Formula & Symmetry & Case & Functional & Remark & Result \\
\hline
dititanium monoxide (Ti$_2$O) & P4$_2$/mnm & at the lattice parameters of Zr$_2$O & DFT-HSE06 & - & N(E) within ~0.2 eV of E$_F$ 0.586 states/eV per atom \\
Pb2Si3C4Ge & I-4m2 & on the lattice of Sn2Si3C4Ge & DFT-r2SCAN & - & N(E) within ~0.2 eV of E$_F$ 0.077 states/eV per atom \\
Hf1 N4 Ru1 Zr2 & I4/mmm & - & TM & - & N(E) within ~0.2 eV of E$_F$ 0.397 states/eV per atom \\
Zr3Ta2AlC2 & P3m1 & - & OFR2 & - & N(E) within ~0.2 eV of E$_F$ 0.646 states/eV per atom \\
MnCo5Pt2 & I4/mmm & - & r2SCAN+rVV10 & - & N(E) within ~0.2 eV of E$_F$ 0.531 states/eV per atom; DOS spin polarization near E$_F$ -45.78 %; maximum site-projected spin moment 3.707 Bohr magnetons \\
Al1 Fe1 Mn1 & P4/nmm & - & optB88-vdW+SOC & - & N(E) within ~0.2 eV of E$_F$ 1.031 states/eV per atom; maximum site-projected spin moment 1.704 Bohr magnetons; maximum absolute local orbital moment 0.032 Bohr magnetons \\
Ge3C & Imm2 & - & DFT (LDA) & - & N(E) within ~0.2 eV of E$_F$ 0.233 states/eV per atom; polycrystalline shear modulus in the Voigt-Reuss-Hill approximation 42.56 GPa; isotropic Young's modulus in the Voigt–Reuss–Hill (VRH) scheme 111.3 GPa; polycrystalline Poisson's ratio ν (Hill average) 0.307; empirical-model Hv 6.426 GPa; polycrystalline longitudinal sound velocity 5.126 km/s \\
Mg1 Rh5 & R32 & biaxially strained by -2.4% in the (0001) plane & WC & - & N(E) within ~0.2 eV of E$_F$ 1.398 states/eV per atom \\
Cu1 Si1 Sr2 & Amm2 & - & DFT-HSE06 & - & N(E) within ~0.2 eV of E$_F$ 0.485 states/eV per atom; average band velocity magnitude at E$_F$ 4.105 10⁵ m/s \\
Ga1 In1 Ni2 & P4/mmm & - & vdW-DF2 & - & N(E) within ~0.2 eV of E$_F$ 0.511 states/eV per atom; average band velocity magnitude at E$_F$ 5.805 10⁵ m/s; polycrystalline shear modulus in the Voigt-Reuss-Hill approximation 22.42 GPa; isotropic Young's modulus in the Voigt–Reuss–Hill (VRH) scheme 61.88 GPa; second-order elastic constant C$_{11}$ 111.9 GPa; second-order elastic constant C$_{12}$ 81.90 GPa \\
MnNi3Ga2 & P-3m1 & - & r2SCAN+rVV10 & - & N(E) within ~0.2 eV of E$_F$ 0.586 states/eV per atom; DOS spin polarization near E$_F$ -29.51 %; maximum site-projected spin moment 3.775 Bohr magnetons \\
Co1 Ti2 & I4/mmm & - & r2SCAN+SOC & - & N(E) within ~0.2 eV of E$_F$ 0.771 states/eV per atom; maximum site-projected spin moment 1.240 Bohr magnetons; maximum absolute local orbital moment 0.038 Bohr magnetons \\
Ge1 Zn1 & P$\bar{1}$ & at the lattice parameters of AlGe & HSEsol & - & N(E) within ~0.2 eV of E$_F$ 0.438 states/eV per atom; average band velocity magnitude at E$_F$ 7.799 10⁵ m/s \\
Cu2 Mn1 S1 Se3 Sn1 & Cm & - & AM05 & - & N(E) within ~0.2 eV of E$_F$ 0.112 states/eV per atom; DOS spin polarization near E$_F$ 18.11 %; maximum site-projected spin moment 4.148 Bohr magnetons \\
S4 Sc2 Ti1 & Cmmm & at the lattice parameters of Sc$_2$HfS$_4$ & DFT-r2SCAN & - & N(E) within ~0.2 eV of E$_F$ 0.414 states/eV per atom; DOS spin polarization near E$_F$ 47.00 %; maximum site-projected spin moment 0.900 Bohr magnetons \\
Ag4 Pd1 Sn1 & C2/m & - & DFT-HSE06 & - & N(E) within ~0.2 eV of E$_F$ 0.250 states/eV per atom \\
Ag1 Ba1 Pd1 Sr1 & F$\bar{4}$3m & - & DFT-HSE06 & - & N(E) within ~0.2 eV of E$_F$ 0.501 states/eV per atom; average band velocity magnitude at E$_F$ 5.757 10⁵ m/s; polycrystalline shear modulus in the Voigt-Reuss-Hill approximation 12.53 GPa; isotropic Young's modulus in the Voigt–Reuss–Hill (VRH) scheme 32.96 GPa; second-order elastic constant C$_{11}$ 53.17 GPa; second-order elastic constant C$_{12}$ 18.08 GPa \\
Nb1 Ta2 W3 & P2/m & - & r2SCAN+SOC & - & N(E) within ~0.2 eV of E$_F$ 0.771 states/eV per atom \\
hexagonal Sc$_3$In & P6$_3$/mmc & - & DFT (LDA) & - & N(E) within ~0.2 eV of E$_F$ 1.988 states/eV per atom \\
Ag1 Co2 Zr2 & Immm & biaxially strained by +0.75% in the (001) plane & AM05 & - & N(E) within ~0.2 eV of E$_F$ 0.889 states/eV per atom; DOS spin polarization near E$_F$ -5.18 %; maximum site-projected spin moment 0.355 Bohr magnetons \\
NbRuRhCu & Pmmm & on the lattice of NbRuNiCu & DFT-r2SCAN & - & N(E) within ~0.2 eV of E$_F$ 0.862 states/eV per atom; average band velocity magnitude at E$_F$ 2.921 10⁵ m/s; intraband plasma frequency ω$_p$ (isotropic average) 4.661 eV; ⟨ρλ⟩ (orientational average) 8.888 10⁻¹⁶ Ω m² \\
Ag1 Ir3 Ru2 & P4/mmm & - & DFT-PBEsol & - & N(E) within ~0.2 eV of E$_F$ 0.815 states/eV per atom; polycrystalline shear modulus in the Voigt-Reuss-Hill approximation 158.7 GPa; isotropic Young's modulus in the Voigt–Reuss–Hill (VRH) scheme 403.0 GPa; second-order elastic constant C$_{11}$ 617.0 GPa; second-order elastic constant C$_{12}$ 110.5 GPa; second-order elastic constant C$_{13}$ 194.8 GPa \\
BaBiAs & P21/m & on the lattice of BaSbAs & r2SCAN+SOC & doubtful & N(E) within ~0.2 eV of E$_F$ 0.318 states/eV per atom \\
Ba1 Hf1 Sb2 & R$\bar{3}$m & at the lattice parameters of BaHfAs$_2$ & OFR2 & - & N(E) within ~0.2 eV of E$_F$ 0.207 states/eV per atom; average band velocity magnitude at E$_F$ 6.820 10⁵ m/s \\
Mo1 V2 W1 & Fm$\bar{3}$m & pressurized to 3 GPa & DFT-PBEsol & - & N(E) within ~0.2 eV of E$_F$ 0.695 states/eV per atom; average band velocity magnitude at E$_F$ 6.434 10⁵ m/s \\
Ir1 Rh3 & I4/mmm & - & HISS & - & N(E) within ~0.2 eV of E$_F$ 0.737 states/eV per atom; average band velocity magnitude at E$_F$ 6.879 10⁵ m/s \\
Pd3 W1 & I4/mmm & [110] axis strained uniaxially by +1% & SCAN & - & N(E) within ~0.2 eV of E$_F$ 0.601 states/eV per atom; average band velocity magnitude at E$_F$ 4.287 10⁵ m/s \\
tetragonal SrCuO$_2$ & - & biaxially strained by -1.6% in the (001) plane & LDA (VWN) & - & N(E) within ~0.2 eV of E$_F$ 0.170 states/eV per atom; average band velocity magnitude at E$_F$ 6.971 10⁵ m/s \\
Pd3TeS3Se2 & Cm & on the lattice of Pt3TeS3Se2 & rVV10 & - & N(E) within ~0.2 eV of E$_F$ 0.431 states/eV per atom \\
In1 Ni2 Ta1 & Fm$\bar{3}$m & - & DFT-r2SCAN & - & N(E) within ~0.2 eV of E$_F$ 0.537 states/eV per atom; average band velocity magnitude at E$_F$ 3.891 10⁵ m/s \\
Mo8 W1 & I4/mmm & biaxially strained by +3.6% in the (100) plane & r2SCAN+SOC & - & N(E) within ~0.2 eV of E$_F$ 0.581 states/eV per atom \\
Sr2ZnCd3Pb2Si2 & C2 & - & DFT-r2SCAN & - & N(E) within ~0.2 eV of E$_F$ 0.387 states/eV per atom \\